Simulation summary

TlBO2 (P41) by r2SCAN meta-GGA -> formation energy per atom -1.97 eV per atom
Han purple (BaCuSi2O6) (No. 139), (001) surface, on: anion by r2SCAN meta-GGA -> energy of adsorption Ead of H bound to an anion -0.04 eV
hexagonal NaHf3N4 (No. 194) by r2SCAN meta-GGA -> theoretical density 10.35 g/cm³, E_hull (compound itself excluded from the hull) 50 meV/atom, energy of cohesion 6.59 eV per atom
trigonal Ba4Cu3Te3(01-13) slab (No. 164) by r2SCAN meta-GGA -> surface energy σ 0.41 J/m^2
hexagonal Sc2Nb2AlC2Cl (No. 187) by r2SCAN meta-GGA -> calculated energy band gap 0.00 eV
monoclinic Bi4NbO7Cl3 (No. 8) by r²SCAN+D4 -> B0 66 GPa
rhombohedral CaMgSe2 (No. 166) by HSE06 hybrid DFT -> calculated minimum direct band gap 3.68 eV, bandgap calculated with spin–orbit coupling (SOC) 3.22 eV
orthorhombic Rb2PbBr4 (No. 55) by r²SCAN+rVV10 -> theoretical density 4.36 g/cm³, E_hull (compound itself excluded from the hull) 11 meV/atom, energy of cohesion 3.13 eV per atom
trigonal Rb2TiF6 (No. 164) by r²SCAN+U+rVV10 -> magnetization M 0.00 μB per atom
tetragonal Ba3HfTi2N6(001) slab (No. 129) by r2SCAN meta-GGA (remark: on (001), C next to Ba, H to N) -> final-state energy for CH4 dissociation onto adjacent sites (r2SCAN) 0.42 eV
cubic ScVRu2 (No. 225) by r2SCAN meta-GGA -> theoretical density 8.48 g/cm³, E_hull (compound itself excluded from the hull) 21 meV/atom, energy of cohesion 5.82 eV per atom, electronic density of states at the Fermi level N(EF) 0.19 per eV per atom
Li10Sr5Ge4SiO20 (I-4) by HSE06 hybrid DFT -> calculated energy band gap 6.13 eV